Crystal	Symmetry	Functional	Result	experiment
Ba₂Cu₄Ge₃In	P4̄m2	r2SCAN	wavelength (dip in reflectance) 470 nm; reflectance (dip in reflectance) 33 %	-
thortveitite-type Ge₂O₇Sc₂	-	r²SCAN shifted to the HSE06 gap	refractive index at 589 nm (along c) 1.82; refractive index at 589 nm (along b) 1.85; refractive index at 589 nm (perpendicular to the bc plane) 1.87	refractive index = 1.847
CoCs₂NaO₄	P2₁/m	r²SCAN+U	mean Bader charge (Cs) 0.85 e; mean Bader charge (Na) 0.88 e; mean Bader charge (Co) 1.61 e; mean Bader charge (O) -1.05 e	-
Ca4GaP	P4/mmm	r2SCAN	electrons per atom (filled shells, Ga 4s) 1.6; band centre from the Fermi level (filled shells, Ga 4s) -5.68 eV; electrons per atom (filled shells, Ga 4p) 4.1; band centre from the Fermi level (filled shells, Ga 4p) -0.76 eV; electrons per atom (filled shells, P 3p) 5.0; band centre from the Fermi level (filled shells, P 3p) -2.79 eV	-
CeLiPo₂	R3̄m	r²SCAN+rVV10	sizes of spin moments (with spin-orbit coupling, Ce) 1.06 μB	-
LaPmRb₂Se₄	P2/m	r²SCAN+rVV10	electrons per atom (filled shells, Rb 4p) 6.0; band centre from the valence band top (filled shells, Rb 4p) -10.19 eV; electrons per atom (filled shells, La 5d) 1.7; electrons per atom (filled shells, La 4f) 0.2; band centre from the valence band top (filled shells, La 4f) -0.69 eV; electrons per atom (filled shells, Pm 5d) 1.8	-
Ag₂BaMg₂Sn₂	R3̄m	r2SCAN	mean Bader basin volume (Ba) 30.6 Å³; mean Bader basin volume (Mg) 7.1 Å³; mean Bader basin volume (Ag) 28.0 Å³; mean Bader basin volume (Sn) 39.4 Å³	-
CoDySi₂	Cmcm	r2SCAN	wavelength (dip in reflectance) 580 nm; reflectance (dip in reflectance) 38 %	-
Cl₆Cs₂Pd	Fm3̄m	r²SCAN+rVV10 shifted to the HSE06 gap	direct absorption at 589 nm 0.00 per μm; efficiency of an ideal solar cell 0.5 μm thick by direct absorption 5.2 %	-
Ba3Hf2MoO9	C2/m	r²SCAN+U	electron density of states mass 1.9 m_e; effective density of conduction states at 300 K 6.6e+19 per cm³; distance to the next conduction band of its spin 0.84 eV; hole mass 3.9 m_e; hole density of states mass 4.2 m_e; effective density of valence states at 300 K 2.2e+20 per cm³	-
Al₃DyZn₅	I4/mmm	r2SCAN	states at the Fermi level 0.21 per eV per atom	-
CuAg8Ga2	C2/m	r2SCAN	interband ε2 (0.5 eV) 101; interband ε2 (0.75 eV) 50; interband ε2 (1 eV) 29; interband ε2 (1.25 eV) 19; interband ε2 (1.5 eV) 14; interband ε2 (2 eV) 9.6	-
Au₂La₅Ni	Pbam	r2SCAN	mean Bader basin volume (La) 27.2 Å³; mean Bader basin volume (Ni) 26.1 Å³; mean Bader basin volume (Au) 36.5 Å³	-
S₂Ti₃Zr₂	C2/m	r2SCAN	unscreened plasma energy of free electrons 2.75 eV; least unscreened plasma energy over polarisations 2.40 eV; lowest plasmon 20.17 eV; sunlight absorbed by an opaque piece 42 %; daylight through a 10 nm film 21 %; width of hyperbolic range 0.00 eV	-
B₂CrF₈In	C2/m	r²SCAN+U	quadrupole coupling size (Cr) 49.5 MHz; highest NQR line (Cr) 24.8 MHz; field gradient Vzz (B) -0.27 ×10²¹ V/m²; field gradient's asymmetry (B) 0.73; quadrupole coupling size (B) 0.269 MHz; highest NQR line (B) 0.146 MHz	-
MoS₄W	P3̄m1	r²SCAN+rVV10	electron density of states mass 2.8 m_e; effective density of conduction states at 300 K 1.2e+20 per cm³; distance to the next conduction band 0.00 eV; hole mass 0.91 m_e; hole density of states mass 0.81 m_e; effective density of valence states at 300 K 1.8e+19 per cm³	-
GaMo₃S₈V	R3m	r2SCAN	bulk over shear modulus 1.84; longitudinal sound speed 5.81 km/s; transverse sound speed 3.26 km/s; mean sound speed 3.63 km/s; Debye temperature 413 K; minimum lattice thermal conductivity 1.0 W/(m K)	-
BaSe₄Sn₂Tl₂	C2/m	r²SCAN+rVV10	energy of formation -0.8 eV/atom	-
Ca₃Li₂MgN₆Si₂	C2/m	r2SCAN	mean Bader charge (Li) 0.86 e; mean Bader charge (Ca) 1.48 e; mean Bader charge (Mg) 1.69 e; mean Bader charge (Si) 3.09 e; mean Bader charge (N) -2.34 e	-
Sr2InTeO6	P21/c	r2SCAN	field gradient Vzz (Sr) -4.61 ×10²¹ V/m²; field gradient's asymmetry (Sr) 0.40; quadrupole coupling size (Sr) 34.0 MHz; highest NQR line (Sr) 5.60 MHz; field gradient Vzz (In) 1.06 ×10²¹ V/m²; field gradient's asymmetry (In) 0.33	-
CO₆Pb₂S₂	Pnma	r2SCAN	distance to the next valence band 0.00 eV	-
F₆MnZr	C2/m	r²SCAN+U+rVV10	nearest neighbours (Zr–F) 2.01 Å; nearest neighbours (Mn–F) 2.06 Å	-
InSe₃YZn	Cmcm	r²SCAN+rVV10	field gradient Vzz (Y) 3.05 ×10²¹ V/m²; field gradient's asymmetry (Y) 0.06; field gradient Vzz (Zn) -3.13 ×10²¹ V/m²; field gradient's asymmetry (Zn) 0.30; quadrupole coupling size (Zn) 9.23 MHz; highest NQR line (Zn) 2.72 MHz	-
H₇K₃Si	C2/m	r²SCAN shifted to the HSE06 gap	onset of direct absorption at 1 per μm 4.57 eV; calculated onset above band gap 1.07 eV; onset of direct absorption at 10 per μm 4.83 eV; direct absorption at 589 nm 0.00 per μm; efficiency of an ideal solar cell 0.5 μm thick by direct absorption 0.0 %	-
C₁₈H₁₄ClN₃	P1̄	r²SCAN+rVV10	mean Bader charge (C) 0.16 e; mean Bader charge (H) 0.09 e; mean Bader charge (N) -1.33 e; mean Bader charge (Cl) -0.30 e	-
Ba₂H₇O₇Tl	C2/c	r2SCAN	elastic constant (C46) -5.8 GPa	-
AgMgPO4	I-4	r²SCAN+SOC	valence spin splitting 35 meV; conduction spin splitting 0.00 meV	-
RhIn3	Pnma	r2SCAN	resistivity times mean free path along worst axis 21.8 ×10⁻¹⁶ Ω m²	-
Ca2Rh3Ge	R-3m	r2SCAN	absorption of a small sphere in water (400 to 700 nm) 20 μm²/μm³; absorption of a small sphere in water (700 to 1350 nm) 4.9 μm²/μm³	-
KO₄TiY	Pbcm	r2SCAN	mean Bader charge (K) 0.84 e; mean Bader charge (Y) 2.22 e; mean Bader charge (Ti) 2.28 e; mean Bader charge (O) -1.33 e	-
SSe₂Tl₃	Immm	r²SCAN+rVV10	reflectance (450 nm) 54 %; reflectance (550 nm) 51 %; reflectance (633 nm) 43 %; reflectance (650 nm) 40 %	-
Cu3Au-type Mn₃Sb	-	r2SCAN	colour CIELAB (L*) 73; colour CIELAB (a*) 2; colour CIELAB (b*) 0.00; colour CIELAB (C*) 2	-